Simulation summary

The reaction O-Mn(EtCp)* + H2O → O-Mn(OH)* + EtCpH (co-reactant's ligand exchange; following O-H* + Mn(EtCp)2 → O-Mn(EtCp)* + EtCpH; the grafted Mn is bonded to one O and one OH of the surface) on α-cristobalite SiO2(101) with 4.9 single silanols per nm² (1.63 nm² cell) was studied in rev-vdW-DF2//r²SCAN+rVV10 (remark: not checked against measurements), where its precursor-state adsorption energy before reaction (negative = bound) equals -0.64 eV, its reaction energy ΔE, separated reactants → separated products equals 0.06 eV, its product-complex energy relative to the separated reactants (products adsorbed, not yet desorbed) equals -0.62 eV and its E_des of the gaseous product equals 0.68 eV.